Computed values

the titanium ruthenium germanide TiRu6Ge6 in P6/mmm was studied in PET-OMat-S (machine-learned potential) (remark: without LO-TO splitting), where its highest phonon wavenumber at q = 0 (without LO–TO splitting) equals 340 cm⁻¹.
As measured, unstrained GaAs (F-43m) has an electron mass of 0.067 m_e (bulk). Within DFT-r2SCAN, wurtzite GaAs in P63mc (+1.8% shear strain between [0001] and [1-100]) is found to have an electron effective mass of 0.05 m_e.
Cu3In2Bi in Amm2 (at 10 GPa) was studied in PET-MAD-S 1.6 (machine-learned potential), where its cell volume per atom equals 17.1 Å^3/atom.
CS2 in Cmce was studied in GW (G0W0@r2SCAN), where its theoretical direct band gap equals 6.225 eV.
When HfSe2 (P-3m1) is measured, the band gap is 1.13 eV. the hafnium selenide HfSe2 in Pa-3 was studied in HSE06+D3(BJ), where its theoretical band gap equals 0.55 eV.
Within DFT-PBEsol, MnCo7 intermetallic in Im-3m (remark: without LO-TO splitting) is found to have a highest phonon wavenumber at q = 0 (without LO–TO splitting) of 313 cm⁻¹.
Within DFT-HSE06, Na2CdSiSeS3 in Cm is found to have a theoretical band gap of 3.23 eV.
Within DFT-HSE06, Cu2In2S3Te in C2 (at 1 GPa) is found to have a cell volume per atom of 23.2 Å^3/atom.
FeCo4Pt in P6/mmm was studied in PET-OMat-S (machine-learned potential), where its ΔEf equals -0.02 eV atom⁻¹.
Within DFT-PBEsol, Sn3SeTe2 in I4/mmm (at 2 GPa) is found to have a cell volume per atom of 28.5 Å^3/atom.
Within DFT-PBEsol, the sodium silver aluminum fluoride NaAg2AlF6 in Fm-3m is found to have a cell volume per atom of 12.5 Å^3/atom.
W2CrMn3 in R-3m was studied in DFT-PBEsol, where its ΔEf equals -0.08 eV atom⁻¹.